HgO2PbTl2 in P2_1/m, monoclinic by r2SCAN+rVV10 → electron mass (along b) 0.12 m_e, electron mass (along [101]) 0.40 m_e, electron mass (along [10−1]) 0.46 m_e